Simulation summary

Bi₃AgPd₄Sr₂ (P4̄m2, #115) / r2SCAN+rVV10 / width of hyperbolic range: 0.00 eV / mean interband ε2 from 800 to 2500 nm: 26
Zn₄Ag₄Mg (I4/mmm, #139) / DFT (r2SCAN) / width of hyperbolic range: 0.00 eV / mean interband ε2 from 800 to 2500 nm: 23
Ag4Ga3 (R-3) / DFT (r2SCAN) / width of hyperbolic range: 0.00 eV / mean interband ε2 from 800 to 2500 nm: 73
AlAg (R3̄m, #166) / DFT (r2SCAN) / width of hyperbolic range: 0.00 eV / mean interband ε2 from 800 to 2500 nm: 57
Sn₃InAg₄La₂ (P4̄m2, #115) / DFT (r2SCAN) / width of hyperbolic range: 0.00 eV / mean interband ε2 from 800 to 2500 nm: 29
Y4Al2O (I4/mmm) / DFT (r2SCAN) / width of hyperbolic range: 0.00 eV / mean interband ε2 from 800 to 2500 nm: 33
Ga₂Ag₃Ca (P6/mmm, #191) / DFT (r2SCAN) / width of hyperbolic range: 0.00 eV / mean interband ε2 from 800 to 2500 nm: 41
Pd₅SrGe₃ (Cmcm, #63) / DFT (r2SCAN) / width of hyperbolic range: 0.00 eV / mean interband ε2 from 800 to 2500 nm: 41